We ran r2SCAN on VCr5Ir6 (Immm) and found that its shortest V–Ir distance is 2.59 Å and its shortest Cr–Ir distance is 2.62 Å.